When an ultrathin sheet of PbZnSe2 (parallel-stacked bilayer, Se on top of Se) is calculated with DFT (LDA), the density of electronic states g(E) within roughly 0.2 eV on either side of the Fermi level is 0.389 states/eV per atom.

When diiron boride (Fe2B) (No. 140) is calculated with PBEsol+DMFT, the highest long-lived on-site d-electron moment in the paramagnetic (PM) phase is 0.857 μB, the instantaneous d-shell moment (maximum over sites) is 1.929 μB and the mass enhancement m*/m is 2.099.